Computed values

Task: estimate the the Bethe-Salpeter equation (on r2SCAN's bands) result for (As2)(S6)2(As4O6)2 [R-3m].
Answer: BSE-calculated electron–hole binding energy of the lowest-lying spin-singlet exciton 1.870 eV, splitting between the lowest singlet and the lowest bright exciton 1475 meV, energy of the first non-dark singlet exciton relative to the lowest singlet 1475 meV and exciton singlet–triplet splitting 1010.6 meV